Simulation summary

Task: estimate the HSE06 result for O substituting for F in AgTlGeF6 [P312] (5.56% O).
Answer: calculated widest DOS gap near the Fermi level E_F 2.585 eV, calculated energy separation between the highest filled and lowest empty states 2.426 eV, total spin moment per cell 1 μB and max. atomic spin moment m_s 0.400 μB

Q: What does DD-r2SCANH give for neutral interstitial oxygen (O(i)) in SiO2 [No. 36] (calculated in a cell of 24 atoms)?
A: The calculated widest DOS gap near the Fermi level E_F is 9.950 eV and the calculated energy separation between the highest filled and lowest empty states is 9.950 eV.
When undoped SiO2 (quartz, P3121) is measured, the band gap is 9.0 eV (approximate).